compound  space group  theory  calculated electronic band gap [eV]
LaRu  No. 62  DFT (r2SCAN)  0.00
K4SSe  No. 166  hybrid DFT (HSE06)  3.06